Simulation summary

Q: What does MACE-MPA-0 (machine-learned potential) give for orthorhombic Ca4Zr4O11 (Amm2)?
A: The bulk modulus K is 114 GPa.